DFT results

Task: estimate the r²SCAN result for HfTi3C3Si (R3m, #160) (under uniaxial strain of -0.5% in the [0001] direction).
Answer: D(E) averaged from about 0.2 eV below to about 0.2 eV above EF 0.262 states/eV per atom, strain energy 0.296 meV per atom and uniaxial stress σ (positive in tension) -1.595 GPa